r2SCAN run on AlGe3Ir2Y2 (Immm) finished: density = 8.83 g/cm³, signed distance to the hull of all other phases (positive above) = 50 meV atom⁻¹, cohesive energy Ec = 5.61 eV/atom, total DOS at the Fermi energy = 0.39 per eV per atom
PBEsol run on HfSiS (I4/mmm) finished: E_f = -1.17 eV/atom